Formula, Symmetry, Case, Method, Shortest interatomic distance to Cd at the core in charge state -1 [Å], Löwdin atomic charge of Cd at the dislocation core (defect charge state -1) [e], Separation between the most favourable binding site and the centre of the dislocation core in charge state -1 [Å], "Excess Voronoi volume of its most stable site in the clean dislocation core, for charge state -1 [%]"
BAs (boron arsenide), F-43m, "substitutional Cd on the B site at the B-core 30° Shockley partial, Burgers vector 1/6⟨112⟩, line along ⟨110⟩, glide plane (111), core structure: glide set, with its core atoms paired along the line, one defect per 13.5 Å of line", DFT-r2SCAN, 2.42, 1.32, 2.9, 6.6